DFT results

* trigonal Li₂ZrF₆, neutral copper at an interstitial site (Cuᵢ), 27-atom supercell: PBE net μ_spin per cell 1 μ_B, maximum spin magnetic moment on a single atom 0.150 μ_B